DFT results

1. Sn₂Ge₂STe₃ [Pm]: r2SCAN+rVV10 harmonic mean of the directional hole effective masses 0.618 m_e, highest phonon frequency at q = 0 for the cell used in the calculation 260.0 cm⁻¹